TASK on r2SCAN geometries run on InGaZnO4 (R3m) with Si on 4% of the Zn sites (4.9×10²⁰ cm⁻³), crystal with Ga and Zn in separate layers, periodic array of neutral dopants, at the undoped r2SCAN lattice, site symmetry m, no spin-orbit coupling (remark: the same calculation in HSE06 missed its lab check) finished: Moss–Burstein shift from rigid-band filling of the pure host to the same electron concentration = 1.058 eV, optical mass m_opt of the unperturbed host bands filled to the same electron concentration = 0.424 m0, unscreened free-carrier plasma energy from rigid filling of the undoped host's conduction bands to the same electron concentration = 1.79 eV
PBE0-D3(BJ)//ωB97X-D3(BJ) run on the gas-phase ligand exchange Cu(dmap)2 + AlH(CH3)2 → CuH(dmap) + Al(dmap)(CH3)2, dmap: 1-dimethylamino-2-propoxide (remark: not checked against measurements) finished: Δ_rH(298 K) = -88.6 kJ mol⁻¹
r²SCAN run on AlN (P63mc), O interstitial at a threading edge dislocation, Burgers vector 1/3⟨11-20⟩, line along [0001], glide plane (1-100), core structure: 4 ring, one defect per 10.0 Å of line finished: nearest-neighbor distance of O in bulk, q = 0 = 1.47 Å, Löwdin charge of O in the bulk, charge state 0 = -0.52 e, ΔV_rel (bulk, q = 0) = 9.0 Å³
PBE0-D3(BJ)/SMD//B3LYP-D4 run on Si–Ge bond oxidation by peracetic acid in water (Si(OH)F2–GeH3 cluster model of SiGe), with 3 extra water molecules treated explicitly, 1 mol L⁻¹ etchant, oxidation via a multistep mechanism (remark: this method missed its lab check; ωB97M-V's barriers for Ge and SiGe are far above those from measured etch rates) finished: activation free energy at 25 °C (largest rise from the reactants or any earlier minimum) = 48.4 kJ mol⁻¹, lg(k/s⁻¹) per bond from Eyring theory at 25 °C and c(etchant) = 1 mol/L = 4.3